Computed values

formula; case; method; remark; surface density of contacts between the film's Nb and the electrode's C [per nm²]; length of the shortest contact between niobium in the film and carbon in the electrode [angstrom]; mean contact distance d(Nb_film–C_electrode) [angstrom]; surface density of contacts between the film's O and the electrode's Ti [per nm²]; length of the shortest contact between oxygen in the film and titanium in the electrode [angstrom]; mean contact distance d(O_film–Ti_electrode) [angstrom]
shorted MIM structure with TiC(001) plates and a (001)-oriented P4mm KNbO3 insulator; 16 cation planes thick, ending in NbO2 below and KO above, rock-salt TiC strained to fit the film, abrupt single-domain model, polarized away from the top interface, at the interface that the polarization points toward; r²SCAN+rVV10; "not checked against measurements; the electrode is strained by up to 8.1%"; 6.3; 2.15; 2.15; 12.7; 2.18; 2.20